Computed values

HSE06 hybrid DFT gives AlZnON in Pmc2₁, No. 26 a theoretical VBM–CBM gap of 2.5 eV.